First-principles data

Cl6GdNaRb2 (#14), anion: Cl, start: crystal by DFT-r2SCAN → hydrolysis energy (forming HCl) 0.20 eV per H₂O